{"compound": "AuSnTe3", "space_group": "P-1, no. 2", "method": "r2SCAN+rVV10", "unscreened plasma energy of free electrons [eV]": 2.51, "least unscreened plasma energy over polarisations [eV]": 0.47, "lowest plasmon [eV]": 15.40, "sunlight absorbed by an opaque piece [%]": 52, "daylight through a 10 nm film [%]": 28, "width of hyperbolic range [eV]": 0.11}